PBEsol run on WC-type NbN, (11-20) facet, 8.8 Å thick film finished: γ_surf = 3.22 J m⁻²
PBE run on ilmenite-type MnNiO3 in R-3, (0001) surface, 4.6 Å film (remark: not the ground state; doubtful) finished: γ_surf = 0.77 J m⁻²
EAM (force field) run on hcp Ag in P63/mmc, (0001) surface, 12.0 Å film finished: γ_surf = 0.62 J m⁻²; vs lab value: Ag (Fm-3m): mean surface energy 1.14 J/m² (crystal-vapor)
PBE run on InScYN3 in Imm2, no. 44, (010) facet, 7.1 Å thick film finished: γ_surf = 0.90 J m⁻²